Crystal  Space group  System  Method  Lattice constant a [Å]  Mean distance from the doped site to its 6 nearest neighbours [Å]  Change in volume per atom [%]
Ba2LiOsO6  Fm-3m  Bi dopant on an Os site, 1 in 4  DFT (LDA)  8.057  2.087  2.966